Computed values

LiScIrP [F4̄3m]
functional: MACE-MPA-0 (machine-learned potential)
bulk modulus: 151 GPa

Sc₂LaSi₆ [P6/mmm]
functional: PBEsol
bulk modulus: 91 GPa

Rb₂NaLiSe₂ [P4̄m2]
functional: PET-MAD-S 1.6 (machine-learned potential)
bulk modulus: 23 GPa

NiAl4Ge [P4/mmm]
functional: HSE06
bulk modulus: 97 GPa

TiTaNiAu [P4mm]
functional: SevenNet-l3i5 (machine-learned potential)
bulk modulus: 191 GPa

Zn2GeTe4 [I-4]
functional: PBEsol
bulk modulus: 37 GPa

MgYCu₃Ag [R3m]
functional: PET-OMAD-S (machine-learned potential)
bulk modulus: 94 GPa

CaCd₂C₃N₆ [C2/m]
functional: r2SCAN
bulk modulus: 90 GPa

Pb₂Si₃ [C2/m]
functional: PET-OMat-S (machine-learned potential)
bulk modulus: 49 GPa

Hg6SeSTe4 [C2]
functional: PET-MAD-S 1.6 (machine-learned potential)
bulk modulus: 14 GPa

CsRbZn₂P₂ [P3̄m1]
functional: PET-OMat-S (machine-learned potential)
bulk modulus: 33 GPa

CsRb₃Au₂HCl [Pm]
functional: HISS
bulk modulus: 11 GPa